Calculated properties

Task: estimate the TASK on r2SCAN geometries result for the P42/mnm phase of SnO2 in which phosphorus substitutes for 2.08% of the tin atoms (5.7×10²⁰ dopants per cm³) (without spin-orbit coupling, periodic arrangement of neutral dopant atoms, undoped bulk r2SCAN cell dimensions) (remark: the same calculation in HSE06 missed its lab check).
Answer: Fermi level above the valence band edge 3.300 eV, rise of the absorption edge 0.775 eV, optical effective mass of the electrons 0.355 m_e and unscreened plasma energy 1.49 eV

Q: What does TASK on r2SCAN geometries give for ZnO (P63mc) with Ge on 2.08% of the Zn sites (8.8×10²⁰ cm⁻³) (periodic array of neutral dopants, at the undoped r2SCAN lattice, site symmetry 3m, no spin-orbit coupling) (remark: the same calculation in HSE06 missed its lab check; the Fermi level is uncertain)?
A: The Fermi level above the valence band edge is 3.288 eV and the rise of the absorption edge is 1.405 eV.

Q: What does HSE06 on r2SCAN geometries give for heavily doped BP (F-43m) with 1.56% substitution of P by S ([S] = 6.7×10²⁰ cm⁻³) (without spin-orbit coupling, periodic arrangement of neutral dopant atoms, undoped bulk r2SCAN cell dimensions) (remark: this method missed its lab check)?
A: The Fermi level above the valence band edge is 2.123 eV, the optical effective mass of the electrons is 0.378 m_e and the unscreened plasma energy is 1.56 eV.

Q: What does r2SCAN give for cubic SrTiO3 (Pm-3m) with a 1.23% H fraction on the O sublattice (6.2×10²⁰ cm⁻³) (without spin-orbit coupling, periodic arrangement of neutral dopant atoms, undoped bulk r2SCAN cell dimensions) (remark: the same calculation in HSE06 missed its lab check)?
A: The Fermi level above the valence band edge is 2.481 eV, the optical effective mass of the electrons is 0.749 m_e and the unscreened plasma energy is 1.07 eV.

Task: estimate the LAK on r2SCAN geometries result for diamond:As (Fd-3m host, 1.56% As occupancy of the C sites, 2.8×10²¹ dopants per cm³) (without spin-orbit coupling, periodic arrangement of neutral dopant atoms, undoped bulk r2SCAN cell dimensions) (remark: the same calculation in HSE06 missed its lab check; the Fermi level is uncertain).
Answer: Fermi level above the valence band edge 4.918 eV

Task: estimate the HSE06 on r2SCAN geometries result for sulfur-doped GaAlAs2 (P-4m2) containing 6.8×10²⁰ cm⁻³ of substitutional S_As (3.12% of that sublattice) (ordered alloy, neutral dopants in a periodic supercell, undoped r2SCAN lattice parameters, without SOC) (remark: this method missed its lab check; the sampled k-points may miss some valleys).
Answer: Fermi level above the valence band edge 2.224 eV, rise of the absorption edge 0.357 eV, optical effective mass of the electrons 0.330 m_e and unscreened plasma energy 1.69 eV

Task: estimate the HSE06 on r2SCAN geometries result for heavily doped GaP (F-43m) with 3.12% substitution of P by S ([S] = 7.7×10²⁰ cm⁻³) (without spin-orbit coupling, periodic arrangement of neutral dopant atoms, undoped bulk r2SCAN cell dimensions) (remark: this method missed its lab check; the sampled k-points may miss some valleys).
Answer: Fermi level above the valence band edge 2.486 eV, optical effective mass of the electrons 0.410 m_e and unscreened plasma energy 1.61 eV

Task: estimate the LAK on r2SCAN geometries result for AlP:Sn (F-43m, [Sn] = 1.5×10²¹ cm⁻³, 6.25% of the Al sublattice) (without spin-orbit coupling, periodic arrangement of neutral dopant atoms, undoped bulk r2SCAN cell dimensions) (remark: the same calculation in HSE06 missed its lab check; the Fermi level is uncertain).
Answer: Fermi level above the valence band edge 2.782 eV

Task: estimate the HSE06 on r2SCAN geometries result for BP (F-43m) with Ge on 1.56% of the B sites (6.7×10²⁰ cm⁻³) (periodic array of neutral dopants, at the undoped r2SCAN lattice, no spin-orbit coupling) (remark: this method missed its lab check).
Answer: Fermi level above the valence band edge 2.072 eV, optical effective mass of the electrons 0.367 m_e and unscreened plasma energy 1.59 eV

Task: estimate the r2SCAN result for Zn2SnO4 (P4122) doped with 1.5×10^21 cm^-3 Ga on Zn sites (6.25% substitution) (periodic supercell, dopant charge state q = 0, site next to 6 O, undoped r2SCAN cell parameters, site point group 2, SOC not included) (remark: the same calculation in HSE06 missed its lab check; another form is close in energy, and other methods may prefer it).
Answer: Fermi level above the valence band edge 3.350 eV, rise of the absorption edge 1.338 eV, optical effective mass of the electrons 0.471 m_e and unscreened plasma energy 2.12 eV

Task: estimate the r2SCAN result for S-doped InN (P63mc, 6.25% of N sites substituted, 2.0×10²¹ cm⁻³) (without spin-orbit coupling, periodic arrangement of neutral dopant atoms, undoped bulk r2SCAN cell dimensions) (remark: the same calculation in HSE06 missed its lab check).
Answer: Fermi level above the valence band edge 2.124 eV, rise of the absorption edge 2.323 eV, optical effective mass of the electrons 0.578 m_e and unscreened plasma energy 2.19 eV

Task: estimate the HSE06 on r2SCAN geometries result for CdTe (F-43m) with Br on 3.12% of the Te sites (4.5×10²⁰ cm⁻³) (periodic array of neutral dopants, at the undoped r2SCAN+rVV10 lattice, no spin-orbit coupling) (remark: this method missed its lab check; the Fermi level is uncertain; the sampled k-points may miss some valleys).
Answer: Fermi level above the valence band edge 2.470 eV and rise of the absorption edge 1.033 eV